[r2SCAN+rVV10] Cmc21 Bi2GeO5(100) on Fd-3m C(100): shortest distance across = 1.22 Å
[a dielectric-dependent hybrid with spin–orbit coupling] KNbO3/K0.5Ag0.5NbO3 heterojunction on a (001) KNbO3 substrate: hole barrier from the first layer into the second = -0.259 eV, theoretical first layer's gap = 2.889 eV, theoretical second layer's gap = 2.712 eV